crystal & system & method & remark & effective k value along c over ±1 MV/cm & c-axis induced polarization at E = 1 MV/cm [μC/cm2] & W_st (1 MV/cm, E ∥ c) [J/cm³] \\
\hline
halite-structure MgO with 2 Zr and 2 vacancies on the Mg sublattice per 16 formula units & lowest arrangement found, stress-free, space group C2/m, pseudocubic axes a ≤ b ≤ c, single domain at 0 K and fixed strain & r2SCAN+rVV10 with PBEsol's Born charges and ε∞ & not checked against measurements; r2SCAN+rVV10 misses the rise in permittivity seen in real (Be,Mg)O films & 13.9 & 1.14 & 0.58 \\